formula & space group & method & magnetization M [μ_B/atom] \\
\hline
Mn$_2$Ni$_4$CdGa & R-3m, No. 166 & vdW-DF-cx & 1.04 \\